When K2WBr3Cl3 in Fmm2 is calculated with DFT (PBE) (remark: doubtful: the cell and its end members may not have kept one structure), the K2WCl6–K2WBr6 mixing energy (Fm-3m endmembers as reference) is 2.539 meV/atom.

We ran DFT (PBE) on K2WBr5Cl in I4mm (remark: doubtful: the cell and its end members may not have kept one structure) and found that its K2WCl6–K2WBr6 mixing energy (Fm-3m endmembers as reference) is 1.719 meV/atom.